{"compound": "Zn₂₄Ca₇SrO₃₂(11̄0) slab", "space_group": "P1", "method": "r²SCAN", "surface formation energy [J/m2]": 0.72}
{"compound": "Pb₃GeO₅(101) slab", "space_group": "P2₁", "method": "r²SCAN", "surface formation energy [J/m2]": 0.31}
{"compound": "RhGeTe₄(100) slab", "space_group": "C2/m", "method": "r²SCAN+rVV10", "surface formation energy [J/m2]": 0.26}
{"compound": "Tl₂Zr₅C₃(011̄8) slab", "space_group": "R3̄m", "method": "r²SCAN", "surface formation energy [J/m2]": 1.88}
{"compound": "BeY₂C₂(105) slab", "space_group": "I4/mmm", "method": "r²SCAN+rVV10", "surface formation energy [J/m2]": 1.65}
{"compound": "Zn₂TeSe(112̄0) slab", "space_group": "P3m1", "method": "r²SCAN+rVV10", "surface formation energy [J/m2]": 0.38}
{"compound": "La2NiO4", "space_group": "P42/ncm", "system": "(100) surface", "method": "r²SCAN+U", "surface formation energy [J/m2]": 1.10}
{"compound": "Be₂Ge₂AsP₃(201̄) slab", "space_group": "C2", "method": "r²SCAN+rVV10", "surface formation energy [J/m2]": 1.29}
{"compound": "CuNi₆Cr(113) slab", "space_group": "P4/mmm", "method": "r²SCAN", "surface formation energy [J/m2]": 2.35}
{"compound": "Cu₃Se₂(201) slab", "space_group": "P4̄2₁m", "method": "r²SCAN", "surface formation energy [J/m2]": 0.46}
{"compound": "MoHg₃Mg₈S₁₂(001) slab", "space_group": "P1", "method": "r²SCAN", "surface formation energy [J/m2]": 0.47}
{"compound": "II-Nb₂Ni₄O₉(101) slab", "method": "r²SCAN", "surface formation energy [J/m2]": 1.34}
{"compound": "Zn₂ZrGe₂(131) slab", "space_group": "Cmcm", "method": "r²SCAN", "surface formation energy [J/m2]": 0.97}
{"compound": "W3Re", "space_group": "Pm-3n", "system": "(221) surface", "method": "r²SCAN", "surface formation energy [J/m2]": 3.76}
{"compound": "Ni₅Gd(112̄0) slab", "space_group": "P6/mmm", "method": "r²SCAN", "surface formation energy [J/m2]": 2.10}
{"compound": "NdCsS₂(101̄0) slab", "space_group": "P6₃/mmc", "method": "r²SCAN+rVV10", "surface formation energy [J/m2]": 0.58}
{"compound": "PtNi₇Si₈(110) slab", "space_group": "P1̄", "system": "no spin", "method": "r²SCAN", "surface formation energy [J/m2]": 1.86}
{"compound": "Heusler InCu₂Sc(110) slab", "space_group": "Fm3̄m", "method": "r²SCAN", "surface formation energy [J/m2]": 1.45}
{"compound": "Nb₂O₂F₃(100) slab", "space_group": "C2/c", "method": "r²SCAN", "remark": "may be polar", "surface formation energy [J/m2]": 0.93}
{"compound": "Ag₉Ge₂O₁₁N(011̄) slab", "space_group": "P1", "method": "r²SCAN", "remark": "may be polar", "surface formation energy [J/m2]": 0.46}
{"compound": "Ti₇GaZn₈F₄₈(011̄2) slab", "space_group": "R3̄", "method": "r²SCAN", "surface formation energy [J/m2]": 0.34}
{"compound": "Sn₆Cu₂₃(111) slab", "space_group": "Fm3̄m", "method": "r²SCAN", "surface formation energy [J/m2]": 1.10}
{"compound": "K4SrI6", "space_group": "R-3c", "system": "(12-32) surface", "method": "r²SCAN+rVV10", "surface formation energy [J/m2]": 0.21}
{"compound": "Cr₅Si(100) slab", "space_group": "Cmmm", "method": "r²SCAN", "surface formation energy [J/m2]": 2.20}